First-principles data

| crystal | space group | case | theory | remark | a_iso(⁹¹Zr) [MHz] |
|---|---|---|---|---|---|
| monoclinic ZrO₂ | - | pair made of a native oxygen interstitial and hafnium substituting for zirconium, charge +1, spin 1/2, about C1 symmetry, nucleus: Zr with 8 O at 2.07 to 2.58 Å, 2.58 Å from the atom with the most spin | r²SCAN on HSE06 geometries | this charge is never the stable one; the isotropic part is numerically unsure by about 3 MHz; the isotropic part lacks core polarization; in a test radical the isotropic part was over 25% off the all-electron value | 2.95 |
| ordered Hf₀.₅Zr₀.₅O₂ | Pc | pair made of lanthanum substituting for zirconium and gallium substituting for hafnium, polar orthorhombic phase, Hf and Zr in alternate (001) planes, charge -1, spin 1/2, about C1 symmetry, nucleus: Zr with 7 O at 2.05 to 2.30 Å, 2.15 Å from the atom with the most spin | HSE06 hybrid DFT | this charge is never the stable one; the isotropic part is numerically unsure by about 3 MHz; the isotropic part lacks core polarization | 14.6 |